{"compound": "Al2Co2IrRhTi2", "space_group": "P-4m2", "system": "substitutional Nb on the Ti site, 1 in 8", "method": "r²SCAN", "substitution energy [eV]": 1.00}
{"compound": "coesite (silicon(IV) oxide)", "space_group": "C2/c", "system": "substitutional Mg on the Si site (site 2 of 2), 1 in 8", "method": "SevenNet-l3i5 (machine-learned potential)", "substitution energy [eV]": 5.95}
{"compound": "CrB-type niobium monoboride", "system": "substitutional O on the B site, 1 in 14", "method": "HSE06", "substitution energy [eV]": 0.50}
{"compound": "rock-salt SnSe", "space_group": "Fm-3m", "system": "Si substituting for Se, 1 in 16", "method": "revTPSS", "remark": "doubtful: it includes the strain energy of another functional's geometry", "substitution energy [eV]": 2.02}
{"compound": "orthorhombic magnesium germanium nitride", "system": "substitutional Bi on the Mg site, 1 in 8", "method": "PBEsol+D3", "remark": "doubtful: it includes the strain energy of another functional's geometry", "substitution energy [eV]": 6.05}
{"compound": "2H-copper aluminum dioxide", "system": "substitutional P on the Al site, 1 in 8", "method": "PBEsol", "substitution energy [eV]": 6.67}
{"compound": "HgMgSe2", "space_group": "P2_1/m", "system": "substitutional Cd on the Hg site, 1 in 8", "method": "optB86b-vdW", "remark": "doubtful: it includes the strain energy of another functional's geometry", "substitution energy [eV]": -0.61}
{"compound": "Co8RhS8", "space_group": "I4/mmm", "system": "substitutional Zn on the Co site, 1 in 16", "method": "HSE06", "remark": "doubtful: the cell isn't fully relaxed", "substitution energy [eV]": -0.25}
{"compound": "Rh9Sc2W", "space_group": "P4/mmm", "system": "substitutional Mo on the W site, 1 in 4", "method": "HSE06", "substitution energy [eV]": 0.26}
{"compound": "Cu6Pd6Y", "space_group": "C2/m", "system": "substitutional Cd on the Pd site (site 3 of 3), 1 in 12", "method": "r²SCAN", "substitution energy [eV]": 0.12}
{"compound": "trigonal Na3InCl6", "space_group": "P-31c", "system": "S substituting for Cl, 1 in 24", "method": "r²SCAN", "substitution energy [eV]": 2.91}
{"compound": "AgSi2SrZn", "space_group": "I-4m2", "system": "substitutional Li on the Zn site, 1 in 5", "method": "r²SCAN", "substitution energy [eV]": -0.30}
{"compound": "AgIn3", "space_group": "Pm-3m", "system": "Mg substituting for In (10-fold site), 1 in 18", "method": "MS0", "substitution energy [eV]": -0.28}
{"compound": "ZnTe (zinc telluride)", "space_group": "P6_422", "system": "substitutional W on the Zn site, 1 in 12", "method": "HSE06", "substitution energy [eV]": 4.08}
{"compound": "CN5Nb6", "space_group": "P-6m2", "system": "substitutional Bi on the Nb site (site 1 of 3), 1 in 24", "method": "PET-OMat-S (machine-learned potential)", "substitution energy [eV]": 6.10}
{"compound": "Ca2Pt3Si4Ti", "space_group": "C222", "system": "substitutional Pd on the Pt site (4-fold site), 1 in 9", "method": "r²SCAN", "substitution energy [eV]": 0.75}
{"compound": "TaWS4", "space_group": "R3m", "system": "Bi substituting for S (site 4 of 4), 1 in 16", "method": "mBEEF", "remark": "doubtful: it includes the strain energy of another functional's geometry", "substitution energy [eV]": 2.24}
{"compound": "Mg2NbRh4In", "space_group": "P4/mmm", "system": "Ga substituting for In, 1 in 4", "method": "SG4", "substitution energy [eV]": -0.46}
{"compound": "La2ZnGe", "space_group": "Fm-3m", "system": "Ca substituting for La, 1 in 16", "method": "HSE06", "substitution energy [eV]": 0.31}
{"compound": "Ir4Zn3Si", "space_group": "I4/mmm", "system": "In substituting for Zn (14-fold site), 1 in 12", "method": "SOGGA", "remark": "doubtful: it includes the strain energy of another functional's geometry", "substitution energy [eV]": 0.44}
{"compound": "Ca2MoN3", "space_group": "P-1", "system": "substitutional C on the N site (site 2 of 3), 1 in 18", "method": "r²SCAN", "substitution energy [eV]": 2.16}
{"compound": "BiCs2I6In", "space_group": "R-3", "system": "substitutional Pb on the Bi site, 1 in 4", "method": "PBEsol", "remark": "doubtful", "substitution energy [eV]": -0.34}
{"compound": "BaNb7O9", "space_group": "P4/mmm", "system": "substitutional Ga on the Nb site (site 3 of 3), 1 in 14", "method": "rev-vdW-DF2", "remark": "doubtful: it includes the strain energy of another functional's geometry", "substitution energy [eV]": 2.15}
{"compound": "F6Li2V", "space_group": "P4_2/mnm", "system": "substitutional Pb on the Li site, 1 in 8", "method": "HSE06", "remark": "doubtful: it includes the strain energy of another functional's geometry", "substitution energy [eV]": 2.89}
{"compound": "V3Fe", "space_group": "Pm-3n", "system": "Co substituting for Fe, 1 in 8", "method": "PET-OMat-S (machine-learned potential)", "substitution energy [eV]": -0.09}
{"compound": "Pt2Si", "space_group": "P31m", "system": "Cr substituting for Si (site 1 of 2), 1 in 9", "method": "PET-OMat-S (machine-learned potential)", "substitution energy [eV]": 2.29}
{"compound": "Cs3F3O3Te", "space_group": "R3", "system": "substitutional S on the O site, 1 in 9", "method": "SevenNet-l3i5 (machine-learned potential)", "substitution energy [eV]": 1.79}
{"compound": "AlGa3N4", "space_group": "R3m", "system": "substitutional As on the N site (site 4 of 4), 1 in 16", "method": "PBEsol", "substitution energy [eV]": 4.60}
{"compound": "Ag2HgS4Si", "space_group": "Pmn2_1", "system": "substitutional In on the Hg site, 1 in 4", "method": "PBEsol", "substitution energy [eV]": 0.00}
{"compound": "CaCd2Cs2Te4", "space_group": "P-1", "system": "substitutional Ba on the Cs site, 1 in 8", "method": "r²SCAN", "substitution energy [eV]": 0.14}
{"compound": "Cr3Si-type PtTi3", "system": "substitutional Mo on the Ti site, 1 in 24", "method": "AM05", "remark": "doubtful: it includes the strain energy of another functional's geometry", "substitution energy [eV]": 0.13}
{"compound": "corundum-type diindium trioxide", "space_group": "R-3c", "system": "substitutional Li on the In site, 1 in 12", "method": "SevenNet-0 (machine-learned potential)", "substitution energy [eV]": 2.77}